When the CuTiZr (1 0 0) surface in P4/nmm, no. 129 (4.6 Å thin film) is calculated with DFT-LDA, the electron work function is 3.84 eV.